Simulation summary

hydrogen interstitial defect in a-In-Si-O, In/Si = 5/1, charge +1, as a hydroxyl whose O is bonded to In at 2.20 Å, In at 2.23 Å, In at 2.25 Å, with the next O 1.58 Å from H
functional: DFT-r2SCAN
remark: a learned potential made the glass; this method's wavenumbers just missed their lab check
harmonic ν(O-H): 2764 cm-1
length of the O–H bond: 1.012 Å
Bader net charge on hydrogen: 0.62 e